Calculated properties

Crystal  Space group  Case  Theory  Remark  Result
the gas-phase protolysis Ru(CH2CHCH2)2(cod) + HI → Ru(CH2CHCH2)(cod)I + CH3CHCH2  -  cod: 1,5-cyclooctadiene  ωB97X-D3(BJ)  -  transition-state entropy at 298 K and 1 bar (relative to the separated reactants, singlet path, step 2 of 2) -131.0 J/(mol K); zero-point contribution to the transition-state enthalpy (relative to the separated reactants, singlet path, step 2 of 2) 14.1 kJ/mol
(CH₃)₃CNH₂(ads) → CH₃C(CH₂)(CH₃)NH₂(ads) + H(ads) on Ru(0001) at a F precoverage of 11.8 nm⁻²  -  lateral cell area: 1.02 nm²  rev-vdW-DF2  the barrier may be too high, as the path starts above the reactants' lowest state  C-H distance in the transition state (breaking bond) 1.84 Å; magnitude of the transition state's imaginary frequency (rigid slab) 144 cm-1; net Bader charge on the adsorbate in the transition state 0.29 e; zero-point correction to the forward barrier -0.15 eV
non-crystalline In–Ga–Zn oxide with [In]:[Ga]:[Zn] = 5:1:6  -  In atom (neighbours O at 2.04, 2.14, 2.15 and 2.23 Å; H at 1.81 Å; nearest metal Zn at 3.10 Å; 1.81 Å from the defect) at an O vacancy holding one H (charge -1; as H on metal; the missing O was bonded to 3 In and 1 Ga; nearest metals In at 2.2 Å, In at 2.6 Å, Ga at 2.7 Å, In at 2.8 Å and In at 3.3 Å)  r²SCAN  such values missed their lab check, which had only other elements; a learned potential made the glass; it may ionize in a larger cell; metals trap two of the electrons, and in HSE06 such forms are almost never as stable as charge +1  quadrupole coupling C_Q of ¹¹⁵In 308 MHz; field-gradient asymmetry η 0.72
wurtzite gallium nitride  P6₃mc, hexagonal  (Li_Ga–Fe_Ga) defect complex, defect charge -2, Cs point symmetry  HSE06 at r2SCAN's lattice  -  mean distance from Li to 4 N neighbours (for the defect's Li) 2.040 Å
hydroxylated α-Al₂O₃ (0001) facet with bridge-bonded OH at a surface concentration of 15.3/nm²  -  adsorbed product of the step O-H* + Sb(NMe2)3 → O-Sb(NMe2)2* + HNMe2, coverage = 0.73/nm2  r2SCAN on r2SCAN+rVV10 geometries  the product may have lower forms  shift of the vacuum level by the adsorbate (relative to the adsorbate-free surface) -0.08 eV
the reaction SiICH3* → CH3* + SiI* on Mo/Si-terminated tetragonal MoSi2(110)  -  -  RPBE//rev-vdW-DF2  -  activation barrier from the adsorbed reactant 1.92 eV
interstitial H atom in the subsurface layers of the Ni/Si-terminated NiSi(010) slab  -  lattice parameters b < a < c, adsorbed H at 10.4 atoms/nm² (6 per cell), the weakest-bound one placed in its lowest-energy site up to 2.15 Å deep, others left on the surface  rev-vdW-DF2  this method missed its lab check on pure metals  energy relative to H on the surface 0.91 eV
B3-type GaN with cation-site occupancies of 25% Mg and 8.33% W  -  fully relaxed, single Ga₃₂Mg₁₂W₄N₄₈ SQS  r²SCAN  not checked against measurements  lattice constant a 4.577 Å
trimolybdenum silicide  Pm-3n, cubic  point defect Heᵢ, another low-lying configuration, helium surrounded by 3 molybdenum and 1 silicon atoms, 1.66 Å from the nearest silicon position in the pristine host  r²SCAN  not checked against measurements  relative energy (above r2SCAN's most stable site, which has He next to 3 Mo and 2 Si; without zero-point energy) 0.23 eV
Al-doped monoclinic Hf₀.₂₅Zr₀.₇₅O₂ (P21/c) with Al on 12.5% of cation sites and charge-compensating vacancies on 3.12% of O sites  -  fully relaxed, single Zr₂₁Hf₇Al₄O₆₂ SQS  PBEsol  not checked against measurements  mean optical permittivity 5.03
In-Zn-O in the amorphous phase (In:Zn at. ratio 2:1)  -  O atom (of a hydroxyl; neighbours In at 2.18 Å (which has 5 O), In at 2.30 Å (6 O), In at 2.63 Å (6 O); H at 0.978 Å; 0.98 Å from the defect) at interstitial H (charge +1; as a hydroxyl; nearest metals Zn at 2.7 Å, In at 2.7 Å, In at 2.9 Å, Zn at 3.0 Å and In at 3.2 Å)  LAK with a full core hole on r2SCAN geometries  such values missed their lab check; a learned potential made the glass  shift of the onset of the O K-edge absorption (relative to the same atom without the defect) 2.06 eV; shift of the centroid of the O K-edge absorption (relative to the same atom without the defect) 0.86 eV
molybdenum  Im-3m, cubic  substitutional Ti-Cl pair (both on Mo sites), supercell size: 108 sites  PBEsol on rescaled r2SCAN geometries  not checked against measurements; only an order of magnitude, with no vibrational entropy  log10 of the equilibrium pairing constant (the pairs' concentration over the product of the lone atoms', all per host atom, in dilute solution at 100 °C) 2.4; log10 of the equilibrium pairing constant (the pairs' concentration over the product of the lone atoms', all per host atom, in dilute solution at 400 °C) 1.6
*N<sub>2</sub>H<sub>4</sub> → *NH<sub>2</sub>NH + *H on CO*-precovered Rh(111), 9.9 CO* nm⁻²  -  simulation cell of 1.01 nm² in the surface plane  rev-vdW-DF2  -  N-H distance in the transition state (breaking bond) 1.56 Å; magnitude of the transition state's imaginary frequency (rigid slab) 1140 cm-1; net Bader charge on the adsorbate in the transition state 0.17 e; zero-point correction to the forward barrier -0.28 eV
SrTiO₃–SrZrO₃ perovskite superlattice with (001) orientation  -  2 and 2 cation planes in turn, stress-free, space group Pmc21, pseudocubic axes a ≤ b, single domain at 0 K and fixed strain  r2SCAN+rVV10 with PBEsol's Born charges and ε∞  this method missed its lab check; the cell is polar, so this may be a frozen ferroelectric's response; omits the quantum motion that keeps real SrTiO3 non-polar  permittivity between fields of ±1 MV/cm (normal to the layers) 49.4; polarization induced by 1 MV/cm (normal to the layers) 4.29 μC/cm²; energy density stored at 1 MV/cm (normal to the layers) 2.13 J/cm³
low-k OSG Si-C scission by 2 HF (aqueous, cluster model Si(OH)F₂-CH₃)  -  associative reaction path, 1 M etchant as a preformed complex, 3 added explicit waters  ωB97M-V/C-PCM//B3LYP-D4  this method missed its lab check; a structure keeps a stray imaginary mode  Gibbs energy of the first transition state relative to the separated reactants (2 Si-F bonds form and 3 H transfers, 25 °C) 158.0 kJ/mol
Al₂O₃ on (0001) Al₀.₂₅Ga₀.₇₅N  -  O atom (bonded to 3 Al at 1.79 to 1.83 Å; 3.2 Å from the defect's centre; 2.9 Å into the amorphous Al2O3 from the interface at the Ga face (0001) of Al0.25Ga0.75N) at a Ga dangling bond (backed by three N) with added F (charge 0; 0.2 Å into the Al0.25Ga0.75N from the interface at the Ga face (0001) of Al0.25Ga0.75N) in a stack  r2SCAN ΔSCF on HSE06 geometries  atoms' shifts narrowly missed their lab check; one small model of the interface; the glass has partly ordered  core-level O 1s binding-energy shift (relative to the mean line inside the amorphous Al2O3 without the defect) 0.01 eV